Calculations on In-site-doped InGaZnO4 (R3m, Nb/(Nb + In) = 6.25 at.%, N_Nb = 7.7×10²⁰ cm⁻³) (crystal with Ga and Zn in separate layers, periodic array of neutral dopants, at the undoped r2SCAN lattice, site symmetry 3m, no spin-orbit coupling) with DFT (r2SCAN) (remark: not checked against measurements; another form is close in energy, and other methods may prefer it; its carriers are neither clearly free nor bound) yield an average energy of the lowest minority-spin Nb d-like level in the conduction band referenced to the VBM of 3.58 eV, a lower edge of the lowest minority-spin Nb d band in the conduction band relative to the VBM of 3.52 eV, a top of the lowest niobium d level, minority spin, in the conduction band, above the valence band edge of 3.65 eV, a filling of the lowest minority-spin Nb d level in the conduction band of 0.0 % and a localization on Nb of the lowest minority-spin Nb d level in the CB of 68 %.